First-principles data

cubic perovskite BaVO$_3$ by DFT (PBE) -> electronic density of states near the Fermi level (within about 0.2 eV) 0.376 states/eV per atom, spin polarisation near the Fermi level 19.51 %, highest spin moment of any atom 0.352 μ_B
LiFePO$_4$ [R$\bar{3}$], +4.5% biaxial strain in the (0001) plane by DFT (PBE) (remark: not the ground state) -> strain along the (0001) plane normal -2.639 %